Computed values

SevenNet-0 (machine-learned potential) predicts that the point defect S$_{\mathrm{Se}}$[0] in ordered ZnS$_{0.5}$Se$_{0.5}$ (No. 115) (32-atom cell, from the pure elements) has a defect formation enthalpy ΔH$_{f}$ of -0.2 eV.